Calculated properties

GaSc2N3 (I4/mmm), Zn_Ga, 1-in-5 replacement / DFT (PBEsol) / cell parameter a 3.123 Å / cell parameter along the c axis 13.23 Å / average bond length at the dopant site (6 nearest neighbors) 2.280 Å / volume change per atom 0.412 %
Nb2CSn MAX phase / r2SCAN meta-GGA / cell parameter a 3.266 Å / cell parameter along the c axis 13.77 Å [experiment: a = 3.2, c = 13.8 Å]